Calculated properties

| Crystal | Case | Method | Remark | Result |
|---|---|---|---|---|
| 2×1-reconstructed Si(001) with all other surface sites terminated by H | reaction Ga(CH3)2* + H* → GaCH3* + CH4(g) (elimination from an adsorbed fragment; the group's CH3 leaves with the other site's H) at the two atoms of one dimer (Ge-Ga(CH3)2 and Ge-H), 2.36 nm² cell | RPBE//r2SCAN+rVV10 | not checked against measurements | energy barrier 1.80 eV; reverse barrier from the adsorbed products 1.43 eV |
| Si(100)-(2×1), with one H on each dimer atom | band of the skeletal bend at CH bonded to two C (the higher in wavenumber of 2 such; one mode per cell) at the reacting site after the step Si-H* + CoCp2 → Si-C5H5* + CoH(C5H5), 1.2 nm² cell | rev-vdW-DF2 | not checked against measurements; the product may have lower forms | IR band intensity per simulation cell (electric field along the surface normal) 0.2 km/mol |